HISS predicts that F on O's site in amorphous Ga2O3 (at an O site originally bonded to Ga at 1.79 Å, Ga at 1.86 Å, Ga at 1.98 Å) (remark: a learned potential made the glass; not checked against measurements; one site in one model) has a Fermi level, counted upwards from the conduction band minimum, at which the ion takes two electrons and parts into a neutral O vacancy and a distant ion (charge +1) of -0.72 eV.